monoclinic AlAgGeSe2S2 (space group C2) was studied in GGA-PBEsol (remark: doubtful), where its hole mass (harmonic mean over directions) equals 1.245 m_e.
Within GGA-PBEsol, Ba2AlTaO6 (space group Fm-3m) (remark: doubtful) is found to have a hole mass (harmonic mean over directions) of 1.180 m_e.
rhombohedral MgPbSeTe (space group R3m) was studied in MVS, where its hole mass (harmonic mean over directions) equals 0.327 m_e.
Cs2PbI4 (space group C2/m) was studied in r²SCAN, where its hole mass (harmonic mean over directions) equals 1.597 m_e.
triclinic Ra2Ba4As3I3 (space group P-1) was studied in r²SCAN (remark: doubtful), where its hole mass (harmonic mean over directions) equals 1.779 m_e.
Cd8S6TeSe (space group Pm) was studied in GGA-PBEsol, where its hole mass (harmonic mean over directions) equals 0.281 m_e, its shear modulus (Hill average) equals 16.35 GPa, its Young's modulus (Hill average) equals 44.75 GPa, its Poisson's ratio (Hill average) equals 0.369 and its longitudinal speed of sound in a polycrystal equals 3.905 km/s.
NaHgSbSe4 (space group I-4) was studied in GAM, where its hole mass (harmonic mean over directions) equals 1.272 m_e.
Within r²SCAN, RaAl2H6 (space group R3m) (remark: doubtful) is found to have a hole mass (harmonic mean over directions) of 1.315 m_e.
Within optB86b-vdW, orthorhombic Pb4SSe2Te (space group Pmm2) (remark: doubtful: the gap is so narrow that the bands may be inverted) is found to have a hole mass (harmonic mean over directions) of 0.125 m_e.
Ca3BPO3 (space group P63/mmc) was studied in mBJ (remark: doubtful), where its hole mass (harmonic mean over directions) equals 1.577 m_e.
rhombohedral BeCd2Mg2Te5 (space group R3m) was studied in r²SCAN, where its hole mass (harmonic mean over directions) equals 0.339 m_e.
Within MS-B86bl, tetragonal TaKN2 (space group I-42d) is found to have a hole mass (harmonic mean over directions) of 0.926 m_e.
Ba3CaS4 (space group Cmmm) was studied in r²SCAN, where its hole mass (harmonic mean over directions) equals 0.596 m_e.
Within GGA-PBEsol, In2Al5Sb4As3 (space group R3m) (remark: doubtful: the gap is so narrow that the bands may be inverted) is found to have a hole mass (harmonic mean over directions) of 0.116 m_e.
Within r²SCAN, rhombohedral Al2ScIn2N5 (space group R3m) is found to have a hole mass (harmonic mean over directions) of 0.696 m_e.
rhombohedral BiCu2CsCl6 (space group R-3) was studied in EV93 (remark: doubtful), where its hole mass (harmonic mean over directions) equals 3.712 m_e.